Computed values

optB88-vdW gives Ti2PtCuAl2 (space group P-6m2) a volume of 15.1 Å^3/atom.